Computed values

When Y2Co2IrB6 (Cmmm, orthorhombic) is calculated with r²SCAN, the electric field gradient V_zz at Ir is -27.9 ×10²¹ V/m², the asymmetry parameter of the electric field gradient at Ir is 0.61, the Ir quadrupolar coupling magnitude is 551 MHz and the highest Ir NQR frequency is 292 MHz.

We ran r²SCAN+rVV10 on C10H24Br3HgN (P-1, triclinic) and found that its electric field gradient V_zz at Hg is 19.8 ×10²¹ V/m² and its asymmetry parameter of the electric field gradient at Hg is 0.96.

We ran r²SCAN+rVV10 on C10H6Cl6HgN2 (P-4b2, tetragonal) and found that its electric field gradient V_zz at Hg is -12.6 ×10²¹ V/m², its asymmetry parameter of the electric field gradient at Hg is 0.06, its Hg quadrupolar coupling magnitude is 118 MHz and its highest Hg NQR frequency is 58.9 MHz.

When CrIr2Al8 (Immm, orthorhombic) is calculated with r²SCAN, the electric field gradient V_zz at Ir is -16.1 ×10²¹ V/m² and the asymmetry parameter of the electric field gradient at Ir is 0.69.

When Ca2Pt3AuSn4 (P-4m2, tetragonal) is calculated with r²SCAN, the electric field gradient V_zz at Au is 2.59 ×10²¹ V/m² and the asymmetry parameter of the electric field gradient at Au is 0.00.

When RbAu2PS4 (I222, orthorhombic) is calculated with r²SCAN+rVV10, the electric field gradient V_zz at Au is -45.8 ×10²¹ V/m² and the asymmetry parameter of the electric field gradient at Au is 0.23.

We ran r²SCAN on MgRh2PtB (P4/mmm) and found that its electric field gradient V_zz at Pt is -19.9 ×10²¹ V/m², its asymmetry parameter of the electric field gradient at Pt is 0.00 and its electric field gradient V_zz at B is 0.01 ×10²¹ V/m².

We ran r²SCAN on Y2Ni4IrGe3 (P-4m2) and found that its electric field gradient V_zz at Ir is -7.94 ×10²¹ V/m², its asymmetry parameter of the electric field gradient at Ir is 0.00, its Ir quadrupolar coupling magnitude is 157 MHz and its highest Ir NQR frequency is 78.3 MHz.

We ran r²SCAN on Ca2OsO6 (P42/mnm, tetragonal) and found that its electric field gradient V_zz at Os is -5.34 ×10²¹ V/m² and its asymmetry parameter of the electric field gradient at Os is 0.50.

We ran r²SCAN+rVV10 on Ca2Au2Bi (Cmmm, orthorhombic) and found that its electric field gradient V_zz at Au is 28.2 ×10²¹ V/m² and its asymmetry parameter of the electric field gradient at Au is 0.29.

We ran r²SCAN on CaTaIr2Al (I-4m2, tetragonal) and found that its electric field gradient V_zz at Ir is -24.1 ×10²¹ V/m², its asymmetry parameter of the electric field gradient at Ir is 0.51, its Ir quadrupolar coupling magnitude is 476 MHz and its highest Ir NQR frequency is 248 MHz.

We ran r²SCAN on Pd5AuIn2 (Pbam, orthorhombic) and found that its electric field gradient V_zz at Au is -12.5 ×10²¹ V/m², its asymmetry parameter of the electric field gradient at Au is 0.18, its Au quadrupolar coupling magnitude is 166 MHz and its highest Au NQR frequency is 83.3 MHz.

When Pd6AuGa2 (Fmmm, orthorhombic) is calculated with r²SCAN, the electric field gradient V_zz at Au is -5.45 ×10²¹ V/m², the asymmetry parameter of the electric field gradient at Au is 0.24, the Au quadrupolar coupling magnitude is 72.0 MHz and the highest Au NQR frequency is 36.3 MHz.

When SrIr3Zn2 (P6/mmm, hexagonal) is calculated with r²SCAN, the electric field gradient V_zz at Ir is -23.5 ×10²¹ V/m² and the asymmetry parameter of the electric field gradient at Ir is 0.26.

When CaY2In2 (P4/mbm) is calculated with r²SCAN, the electric field gradient V_zz at Ca is 2.75 ×10²¹ V/m², the asymmetry parameter of the electric field gradient at Ca is 0.00, the Ca quadrupolar coupling magnitude is 2.72 MHz and the highest Ca NQR frequency is 0.582 MHz.

When La4CoCu2 (C2/m, monoclinic) is calculated with r²SCAN, the electric field gradient V_zz at Co is 8.03 ×10²¹ V/m², the asymmetry parameter of the electric field gradient at Co is 0.07, the Co quadrupolar coupling magnitude is 81.6 MHz, the highest Co NQR frequency is 17.5 MHz, the electric field gradient V_zz at Cu is 5.09 ×10²¹ V/m² and the asymmetry parameter of the electric field gradient at Cu is 0.78.

When La8C3N (P63mc, hexagonal) is calculated with r²SCAN, the electric field gradient V_zz at C is -0.32 ×10²¹ V/m², the asymmetry parameter of the electric field gradient at C is 0.28, the electric field gradient V_zz at N is 0.39 ×10²¹ V/m², the asymmetry parameter of the electric field gradient at N is 0.00, the N quadrupolar coupling magnitude is 0.194 MHz and the highest N NQR frequency is 0.146 MHz.

We ran r²SCAN on Sc4MnZn (P-1, triclinic) and found that its electric field gradient V_zz at Mn is -1.44 ×10²¹ V/m², its asymmetry parameter of the electric field gradient at Mn is 0.57, its Mn quadrupolar coupling magnitude is 11.5 MHz, its highest Mn NQR frequency is 3.26 MHz, its electric field gradient V_zz at Zn is -1.78 ×10²¹ V/m² and its asymmetry parameter of the electric field gradient at Zn is 0.55.

We ran r²SCAN on skutterudite NdOs4Sb12 and found that its electric field gradient V_zz at Os is 14.1 ×10²¹ V/m², its asymmetry parameter of the electric field gradient at Os is 0.00, its Os quadrupolar coupling magnitude is 292 MHz and its highest Os NQR frequency is 146 MHz.

We ran r²SCAN on PrPt2B2C (I4/mmm, tetragonal) and found that its electric field gradient V_zz at Pt is 20.1 ×10²¹ V/m², its asymmetry parameter of the electric field gradient at Pt is 0.00, its electric field gradient V_zz at B is -1.69 ×10²¹ V/m² and its highest B NQR frequency is 0.829 MHz.

We ran r²SCAN on Ca2LaPt (Pnma) and found that its electric field gradient V_zz at La is -6.33 ×10²¹ V/m².

When Ca2AuGe3 (Fddd, orthorhombic) is calculated with r²SCAN, the electric field gradient V_zz at Au is 27.0 ×10²¹ V/m², the asymmetry parameter of the electric field gradient at Au is 0.01, the Au quadrupolar coupling magnitude is 357 MHz and the highest Au NQR frequency is 179 MHz.

When Rb2AuVSe4 (Fddd, orthorhombic) is calculated with r²SCAN+rVV10, the electric field gradient V_zz at Au is -11.7 ×10²¹ V/m² and the asymmetry parameter of the electric field gradient at Au is 0.15.

When Rb5RuO4 (P4/nmm, tetragonal) is calculated with r²SCAN+rVV10, the electric field gradient V_zz at Ru is 4.64 ×10²¹ V/m², the asymmetry parameter of the electric field gradient at Ru is 0.00, the Ru quadrupolar coupling magnitude is 51.6 MHz, the highest Ru NQR frequency is 15.5 MHz, the electric field gradient V_zz at O is -1.89 ×10²¹ V/m² and the asymmetry parameter of the electric field gradient at O is 0.86.